First-principles data

electron-impact dissociative attachment of GeClBr2 gas forming GeBr2 and Cl⁻; CCSD(T)//ωB97X-D3(BJ) (remark: not checked against measurements); thermodynamic energy threshold E_thr at 0 K -1.54 eV
restructured a-Al2O3 with F after substituting 2 F for each of 0.9 O atoms per nm², reaction O(surface) + 2 HF(g) → 2 F(surface) + H2O(g), 1.11 nm² supercell; rev-vdW-DF2//r2SCAN+rVV10 (remark: not checked against measurements; one patch of a glass that a learned potential made); mean differential reaction energy over the range from zero to this coverage -1.36 eV
baddeleyite-type HfO2, Os_{Hf}, total spin moment of 2 μB in the +2 charge state and 3 μB in the +1 charge state; DD-r2SCAN (remark: a lower electronic state was found; such values missed their lab check); E_em^vert (e⁻ capture, initial q = +2) 3.22 eV; E_opt (vertical), electron photoionization to the conduction band from charge +1 6.37 eV
amorphous indium gallium oxide (1:5 In:Ga) with one O replaced by N, at an O site with original Ga–O bond lengths of 1.84, 1.84 and 1.92 Å, E_F at the CBM, referenced to ½N2 and ½O2; HISS (remark: a learned potential made the glass; not checked against measurements, and a related check on crystals missed; one site in one model); formation energy of the defect in the -1 charge state 2.78 eV
single oxygen vacancy with an added NH unit near the amorphous SiO2/amorphous InGaZnO4 heterointerface, z = 6.4 Å into amorphous InGaZnO4, with z = 0 at interface 1; HSE06 (remark: one site in one model; the passivant doesn't stay bonded at the defect; includes a wider rearrangement of the stack; an unsure charge correction; this method missed its lab check); +4/+3 trap level above the valence band edge of amorphous InGaZnO4 1.09 eV
wurtzite ZnO with Na on 25% of the cation sites and Ga on 25% of the cation sites, stress-free, one quasi-random Zn24Na12Ga12O48 cell; r2SCAN+rVV10 (remark: not checked against measurements; the gap is narrow, which makes responses unsure); low-frequency dielectric constant for E ⊥ c, clamped cell 8.92; static dielectric constant parallel to c at constant strain, ε_∥^S 9.18
wurtzite MgO with 6 Be for Mg in 16 formula units, one quasi-random cell, stress-free, space group P1; HSE06 on r2SCAN+rVV10 geometries (remark: not checked against measurements; the wurtzite cell's phonons weren't tested); calculated E_g 5.85 eV
reaction Ta(Cp)* + H* → Ta* + CpH* on Al-terminated Al3Ta(110); RPBE//rev-vdW-DF2 (remark: only an estimate, as no saddle converged); E_TS − E_IS, with the reactants adsorbed separately as the initial state 2.47 eV
4H-SiC(0001), with one H on each top Si atom, reaction Si-H* + Si2Cl6 → Si-Si(SiCl3)Cl2* + HCl (ligand exchange on a hydrogen-ended surface; SiCl3 = trichlorosilyl), cell area 0.98 nm²; transition-state theory on r2SCAN+rVV10 (remark: not checked against measurements; on the hexagonally stacked one of this polytype's two terraces); log10 of the gas-surface reaction rate per available site (s⁻¹) at a reactant partial pressure of 1 Torr and 100 °C -41.7; log10 of the gas-surface reaction rate per available site (s⁻¹) at a reactant partial pressure of 1 Torr and 200 °C -32.7; log10 of the gas-surface reaction rate per available site (s⁻¹) at a reactant partial pressure of 1 Torr and 300 °C -26.8; log10 of the gas-surface reaction rate per available site (s⁻¹) at a reactant partial pressure of 1 Torr and 400 °C -22.6; log10 of the rate constant (s⁻¹) for reaction from the adsorbed state at 100 °C -33.7; log10 of the rate constant (s⁻¹) for reaction from the adsorbed state at 200 °C -23.9
gaseous P(SH)2⁺, singlet, cation of: bis(sulfanyl)phosphorus; ωB97X-D3(BJ); zero-point energy 0.591 eV; lowest harmonic vibrational frequency 215 cm-1; highest ν_harm 2707 cm-1
Mo(PhEt)2 adsorbed on Mo(110) precovered with 1.1 PhEt per nm², 1.75 nm² cell, PhEt: ethylbenzene; rev-vdW-DF2; shortest adsorbate-to-substrate C–Mo bond distance 2.25 angstrom; longest C–C bond in the adsorbed species 1.53 angstrom; longest Mo-C bond length in the adsorbate 2.46 angstrom
Nb in place of Zr at the 180° domain wall on (010) in polar orthorhombic (Pca21) ZrO2, with the tetragonal pattern reversed and the polar layers in register, which is locally Pbca, charge +1, defect at (0, 0, 0) of the non-polar parent's cell, one defect per 54 Å² of wall, wall moving with oxygen crossing the cation plane; r2SCAN on r2SCAN+rVV10 geometries (remark: not checked against measurements); pristine-wall migration barrier for the same area of wall 0.688 eV